Computed values

r2SCAN+rVV10 predicts that KVMoO6 (space group P-1) has a bulk modulus of 30 GPa.
r2SCAN predicts that tetragonal SrRhSn (space group P4/nmm) has a bulk modulus of 52 GPa.
r2SCAN predicts that PaAl4 (space group Imma) has a bulk modulus of 100 GPa.
r2SCAN+rVV10 gives TlSe (space group P63/mmc) a bulk modulus of 51 GPa. In the lab, TlSe (TlSe type (TlSe I), I4/mcm) shows a bulk modulus of 26.8 GPa (polycrystal, 298 K, high-pressure X-ray diffraction).